We ran GGA-PBEsol on SnSiO4 in P2 (+2.4% biaxial strain in the (100) plane) and found that its atomic volume is 14.4 Å^3/atom.